First-principles data

[r²SCAN] tetragonal KCdSb (P4/nmm), ε = +1.5% along [110], all other strain components zero (remark: without LO-TO splitting): top optical phonon = 142 cm⁻¹
[r²SCAN] tetragonal MgZn4O5 (I-4m2), uniaxially strained by -2.25% along [001]: lattice constant a = 3.260 Å, lattice constant c = 22.23 Å, density = 5.142 g/cm³, mean distance to the nearest neighbour = 1.971 Å, shortest distance from O to its first shell of neighbours = 1.960 Å, longest distance from O to its first shell of neighbours = 1.979 Å
[PBEsol] tetragonal Cu2GaInSe4 (I-4), (001) biaxial strain, ε = -1.2%: lattice constant a = 5.594 Å, lattice constant c = 11.53 Å, density = 5.777 g/cm³, mean distance to the nearest neighbour = 2.414 Å, shortest distance from Ga to its first shell of neighbours = 2.438 Å, longest distance from Ga to its first shell of neighbours = 2.438 Å
[r²SCAN+D3(BJ)] trigonal WNb3Se7Te (P3m1), (0001) biaxial strain, ε∥ = +1.5%, ε⊥ = 0: mean distance to the nearest neighbour = 2.608 Å, shortest distance from Nb to its first shell of neighbours = 2.575 Å, longest distance from Nb to its first shell of neighbours = 2.793 Å
[rigid-ion Morse (force field)] rhombohedral Mg3ZnSi2O8 (R-3m): volume = 9.6 Å³ per atom
[PBEsol] tetragonal HgBiAlTe4 (I-4): energy of formation = -0.17 eV per atom
[LDA] trigonal MoSeTe (P-3m1): calculated band gap = 0.29 eV
[PBE] tetragonal Cu2ZnZrS4 (I-4): elastic constant C33 = 93.06 GPa, elastic constant C44 = 23.44 GPa
[WC] tetragonal Mn2AuZn (P4/mmm), uniaxially strained by +0.75% along [110] (remark: not the ground state): density of states within about 0.2 eV of the Fermi level = 0.572 states/eV per atom, mean Fermi velocity = 4.694 10⁵ m/s, spin polarisation near the Fermi level = -42.56 %, largest spin moment on one atom = 3.756 μB
[PBEsol] SrPbHf2O6 (Fm-3m): shear modulus (Hill average) = 97.89 GPa, Young's modulus (Hill average) = 248.3 GPa, elastic constant C11 = 364.7 GPa, elastic constant C12 = 85.49 GPa, elastic constant C44 = 76.94 GPa
[PBEsol] CoAgGa2 (Amm2) (remark: doubtful: it includes the strain energy of another functional's geometry): energy of formation = 0.06 eV per atom
[TPSS] L12-ordered Cu3Ag, (001) biaxial strain, ε = +2% (remark: doubtful): density of states within about 0.2 eV of the Fermi level = 0.271 states/eV per atom
[PBEsol] SnGe4Pb (P3m1): volume = 27.6 Å³ per atom
[PET-OMat-S+D3(BJ) (machine-learned potential)] pyrite-type magnesium ditelluride (Pa-3) (remark: without LO-TO splitting): top optical phonon = 233 cm⁻¹
[PET-MAD-S 1.6 (machine-learned potential)] rhombohedral Mg5S4Se (R3m): shear modulus (Hill average) = 20.22 GPa, Young's modulus (Hill average) = 54.09 GPa, elastic constant C11 = 89.74 GPa, elastic constant C12 = 41.61 GPa, elastic constant C13 = 35.18 GPa, elastic constant C33 = 95.63 GPa
[rVV10] trigonal FePt2 (P-3m1): net moment = 1.22 μB per atom
[r²SCAN] monoclinic HgBe7Te8 (Pm): mean distance from the Be site to its 4 nearest neighbours = 2.475 Å
[SCAN] hexagonal LaKO2 (P63/mmc) (remark: doubtful): hole mass (harmonic mean over directions) = 1.471 m_e
[vdW-DF] tetragonal TaSi5Ge6 (P-4m2): volume = 24.0 Å³ per atom
[r²SCAN+rVV10] monoclinic WZrS2Te2 (Pm), at the lattice parameters of WMoS2Te2: calculated band gap = 0.00 eV
[PBE] MgGa2GeN4 (I-4), +0.75% biaxial strain in the (001) plane: volume = 12.2 Å³ per atom
[SevenNet-0 (machine-learned potential)] LiY3Pd2Cd2 (R-3m): volume = 24.1 Å³ per atom
[MACE-MPA-0 (machine-learned potential)] rhombohedral Mg3Zn4O7 (R3m), R3m-ordered, unlike-pair fraction 29%: shear modulus (Hill average) = 44.96 GPa, Young's modulus (Hill average) = 120.3 GPa, elastic constant C11 = 203.1 GPa, elastic constant C12 = 92.91 GPa, elastic constant C13 = 76.41 GPa, elastic constant C33 = 215.8 GPa
[r²SCAN] orthorhombic Ni4GeSi (Pmmn): density of states within about 0.4 eV of the Fermi level = 0.499 states/eV per atom